| Compound | Symmetry | Case | Method | Theoretical smallest direct gap [eV] |
|---|---|---|---|---|
| PbMg5Se4Te2 | P3m1 | - | EV93 | 2.035 |
| tetragonal Al2Ba2O5 | P4/mmm, tetragonal | under an applied pressure of 20 GPa | HSE06 | 2.618 |